First-principles data

PBEsol predicts that orthorhombic PtGeTe (space group Pca2_1) (remark: doubtful: the gap is so narrow that the bands may be crossed or inverted) has a calculated energy gap of 0.05 eV.